Computed values

When the etch step (*O)3SiF + FNO(g) → (*O)2SiF2 + *ONO (FNO breaking the Si-O back bond) on α-cristobalite SiO2(101) with 4.9 F per nm² (1.63 nm² cell) is calculated with HSE06-D3(BJ)//r²SCAN+rVV10 with a CCSD(T) cluster correction (remark: not checked against measurements), the adsorption energy before reaction (negative if bound) is -0.20 eV and the reaction energy (from the separated reactants to the product) is 0.35 eV.
When the etch step (*Ge)2(*GeCl)SiCl + Cl2(g) → (*Ge)2SiCl2 + *GeCl2 (Cl2 breaking the Si-Ge dimer bond; Ge in place of three of the site's Si neighbours) on silicon (100)-(2×1) with a single chlorine on each dimer atom (1.18 nm² supercell) is calculated with ωB97M-V//r²SCAN+rVV10 (remark: not checked against measurements), the adsorption energy before reaction (negative if bound) is -0.17 eV, the reaction energy (from the separated reactants to the product) is -1.52 eV and the reaction energy (from the separated reactants to the product, at the best site found) is -1.45 eV.
We ran r²SCAN+rVV10 on the reaction GeH4(g) → GeH3* + H* (dissociative adsorption) at the two atoms of one dimer (bare Ge and bare Ge) on clean Si(001)-2×1, with its top layer of Ge (2.36 nm² cell) (remark: not checked against measurements) and found that its adsorption energy before reaction (negative if bound) is -0.38 eV and its reaction energy (from the separated reactants to the product) is -1.73 eV.